DFT (PBEsol) gives monoclinic Zn6Te5Se [C2/m, #12] (remark: without LO-TO splitting) a highest zone-center phonon of 154 cm-1. PET-OMat-S (machine-learned potential) gives monoclinic Nb2Ru7 [C2/m, #12] a volume of 15.1 Å³/atom. r2SCAN meta-GGA gives trigonal HfZrSi2C4 [P3m1, #156] (+4.5% (0001) biaxial strain, out-of-plane dimension fixed) a calculated band gap of 1.34 eV. rVV10 gives trigonal CoNi2CuSn4 [P3m1, #156] a density of states within about 0.2 eV of the Fermi level of 0.588 states/eV per atom. v2-sregTM gives rhombohedral Co3PO8 [R-3m, #166] (under an applied pressure of 20 GPa) a magnetic moment of 0.17 μB/atom. DFT (PBEsol) gives BaCrO4 [I41/a] (-1.5% uniaxial strain along [100], other dimensions held) an electron effective mass of 3.40 m_e. DFT (PBEsol) predicts that trigonal Au4Ga3Bi3 [P3m1, #156] has a bulk modulus of 80 GPa. PBEsol+DMFT predicts that trigonal MnFe2Co4Pt2 [P3m1, #156] has a largest lasting moment of a d shell in the paramagnet of 2.691 μB and a largest instantaneous moment of a d shell of 3.112 μB. HSE06+D3(BJ) gives Ga2Te2ClBr [P1] (P1 order) a calculated band gap of 1.90 eV. r2SCAN meta-GGA gives cubic Ni2CuSn [Fm-3m, #225] (shear strain of +3% between the [110] and [001] directions) a calculated band gap of 0.00 eV. DFT (PBEsol) gives CdGd3O [R-3m] (-2% uniaxial strain along [0001]) a lattice constant a of 6.774 Å, a lattice constant c of 8.133 Å, a density of 9.252 g/cm³, a mean distance to the nearest neighbour of 2.572 Å, a shortest distance from Cd to its first shell of neighbours of 3.343 Å and a longest distance from Cd to its first shell of neighbours of 3.387 Å. r2SCAN meta-GGA predicts that orthorhombic La3Rh4Ge4 [Immm, #71] ((001) biaxial strain, ε = -3%) has a longest distance from Ge to its first shell of neighbours of 2.530 Å and a strain normal to the (001) plane of 3.124 %.